When the reaction CH3CH2C* → CH3CHC* + H* on Si-terminated IrSi(011) (axes b < a < c) is calculated with optB88-vdW//rev-vdW-DF2 (remark: the same calculation in rev-vdW-DF2 missed its lab check), the activation barrier from the adsorbed reactant is 1.11 eV. When the reaction Ru(chd)(CO)* → Ru(chd)* + CO* on Ru(10-15) (chd: 1,3-cyclohexadiene) is calculated with optB88-vdW//rev-vdW-DF2 (remark: the same calculation in rev-vdW-DF2 missed its lab check), the activation barrier from the adsorbed reactant is 0.01 eV. When CH2CH(a) → CH2C(a) + H(a) on the Si-terminated (112) face of the tetragonal polymorph of WSi2 is calculated with rev-vdW-DF2 (remark: this method missed its lab check; the barrier may be too low, as DFT didn't follow the whole path), the activation barrier from the adsorbed reactant is 0.99 eV. We ran rev-vdW-DF2 on the reaction Al(EtCp)Cl* → AlCl* + (EtCp)* on Al/Co-terminated CoAl(110) (remark: this method missed its lab check) and found that its activation barrier from the adsorbed reactant is 0.54 eV. We ran optB88-vdW//rev-vdW-DF2 on the dissociation of adsorbed Al(C2H5)Cl2 into adsorbed AlCl2 and C2H5 on the Al-terminated Al3Ta(110) surface (remark: the same calculation in rev-vdW-DF2 missed its lab check; the saddle is mainly another motion than the bond's breaking) and found that its activation barrier from the adsorbed reactant is 0.67 eV and its energy of the transition state relative to the gas-phase reactant is -1.40 eV. When the decomposition SiClF* → SiCl* + F* over MnP-structured RhSi (011), Si termination, axes b < a < c is calculated with rev-vdW-DF2 (remark: this method missed its lab check), the activation barrier from the adsorbed reactant is 0.45 eV. We ran RPBE//rev-vdW-DF2 on the reaction Mo((CH3)3CN)2(N(CH3)2)2(NH3)* → Mo((CH3)3CN)2(N(CH3)2)(NH3)* + N(CH3)2* on Mo/N-terminated β-Mo2N(001) (remark: the program warned about an electronic state) and found that its activation barrier from the adsorbed reactant is 0.51 eV. When the CH3OH* fragmentation step giving CH3* + OH* on a NiSi(111) slab with an Ni/Si mixed termination is calculated with RPBE//rev-vdW-DF2, the activation barrier from the adsorbed reactant is 0.76 eV and the energy of the transition state relative to the gas-phase reactant is 0.52 eV. When the reaction COOH* → CO2* + H* on Ir(111) is calculated with rev-vdW-DF2 (remark: this method missed its lab check), the activation barrier from the adsorbed reactant is 1.01 eV. We ran RPBE//rev-vdW-DF2 on the elementary step BH2Cl* + * → BHCl* + H* on Rh(211) and found that its activation barrier from the adsorbed reactant is 0.05 eV and its energy of the transition state relative to the gas-phase reactant is -1.55 eV. We ran RPBE//rev-vdW-DF2 on the reaction NH* → H* + N* on Si-terminated TiSi(210) (axes b < c < a) and found that its activation barrier from the adsorbed reactant is 1.56 eV. We ran r2SCAN+rVV10//rev-vdW-DF2 on the reaction cyclo[CH(SiI)CHCHCHCH]* → cyclo[CH(Si)CHCHCHCH]* + I* on Si-terminated hexagonal MoSi2(10-11) (remark: the same calculation in rev-vdW-DF2 missed its lab check) and found that its activation barrier from the adsorbed reactant is 0.60 eV. We ran rev-vdW-DF2 on the elementary step CH3CHCH2* + * → CH2CHCH2* + H* on Mo(110) (remark: this method missed its lab check) and found that its activation barrier from the adsorbed reactant is 0.32 eV and its energy of the transition state relative to the gas-phase reactant is -1.42 eV. We ran optB88-vdW//rev-vdW-DF2 on the reaction AlCpI* → Al(Cp)* + I* on Al-terminated γ-TiAl(110) (remark: the same calculation in rev-vdW-DF2 missed its lab check; the top lies below the separated reactants or products) and found that its activation barrier from the adsorbed reactant is 0.07 eV. We ran optB88-vdW//rev-vdW-DF2 on the dissociation of adsorbed SiHF into adsorbed SiF and H on the Si/Ti-terminated Ti5Si3(0001) surface (remark: the same calculation in rev-vdW-DF2 missed its lab check; the program warned about an electronic state; the barrier may be too low, as DFT didn't follow the whole path) and found that its activation barrier from the adsorbed reactant is 0.77 eV. When the Ti(NH3)Br2* fragmentation step giving TiBr2* + NH3* on a TiN(100) slab with an N/Ti mixed termination is calculated with optB88-vdW//rev-vdW-DF2 (remark: the same calculation in rev-vdW-DF2 missed its lab check), the activation barrier from the adsorbed reactant is 0.23 eV. When the dissociation of adsorbed SiFCH3 into adsorbed CH3 and SiF on the Si-terminated CoSi2(111) surface is calculated with rev-vdW-DF2 (remark: this method missed its lab check), the activation barrier from the adsorbed reactant is 1.36 eV. When the SiI2CH2CHCH2* fragmentation step giving CH2CHCH2* + SiI2* on a CoSi(100) slab with an Co/Si mixed termination is calculated with RPBE//rev-vdW-DF2 (remark: a pose with a barely broken bond is lower; close to its periodic image, so may depend on the cell's size), the activation barrier from the adsorbed reactant is 0.77 eV. When the reaction Al(Me-amd)(CH3)2* → Al(Me-amd)(CH3)* + CH3* on Ni(111) (Me-amd: N,N'-dimethylacetamidinate) is calculated with rev-vdW-DF2 (remark: this method missed its lab check), the activation barrier from the adsorbed reactant is 0.07 eV and the energy of the transition state relative to the gas-phase reactant is -1.73 eV. When SiHN(CH3)2* → N(CH3)2* + SiH* on TiSi2(021) (C49, Si-term., a < c < b) is calculated with optB88-vdW//rev-vdW-DF2 (remark: the same calculation in rev-vdW-DF2 missed its lab check), the activation barrier from the adsorbed reactant is 0.25 eV. When the reaction Al(N(CH3)2)3* → Al(N(CH3)2)2* + N(CH3)2* on Al-terminated θ-CuAl2(001) is calculated with rev-vdW-DF2 (remark: this method missed its lab check), the activation barrier from the adsorbed reactant is 0.87 eV and the energy of the transition state relative to the gas-phase reactant is -1.82 eV. When the elementary step CH3C(CH3)OH* + * → CH3C(CH2)OH* + H* on Cu(111) is calculated with RPBE//rev-vdW-DF2, the activation barrier from the adsorbed reactant is 0.21 eV. We ran rev-vdW-DF2 on the elementary step C2H6* + * → C2H5* + H* on Pt(111) (remark: this method missed its lab check) and found that its activation barrier from the adsorbed reactant is 0.59 eV and its energy of the transition state relative to the gas-phase reactant is 0.30 eV. When the reaction CH3C(O)2CHC(CH3)O* → CH3C(CH)O* + CH3C(O)O* on Co(0001) is calculated with optB88-vdW//rev-vdW-DF2 (remark: the same calculation in rev-vdW-DF2 missed its lab check), the activation barrier from the adsorbed reactant is 0.41 eV.